According to PBE, trigonal ZrWN2 (space group P-3m1, trigonal) has an atomic volume of 11.2 Å³/atom.
At the PBEsol level, MgZnSe2 (space group Cm) (+2.4% uniaxial strain along [001]) shows an atomic volume of 24.4 Å³/atom.
At the LDA level, defect chalcopyrite CdAl2Te4 shows an atomic volume of 30.5 Å³/atom.
At the PBE+D3(BJ) level, BiSb3SeTe5 (space group R3m) (+1.5% uniaxial strain along [001]) shows an atomic volume of 31.3 Å³/atom.
At the PET-MAD-S 1.6 (machine-learned potential) level, rhombohedral AuSbAsCl (space group R3m, rhombohedral) shows an atomic volume of 25.6 Å³/atom.
According to PET-OMAD-S (machine-learned potential), monoclinic W3Mo2Si10 (space group C2/m, monoclinic) (+0.5% uniaxial strain parallel to [001]) has an atomic volume of 13.4 Å³/atom.
At the Tersoff (force field) level, monoclinic GeSi7 (space group Pm, monoclinic) (+1.2% uniaxial strain parallel to [001]) shows an atomic volume of 20.5 Å³/atom.
According to LDA, hexagonal PbCdSSe (space group P6_3mc, hexagonal) has an atomic volume of 27.1 Å³/atom.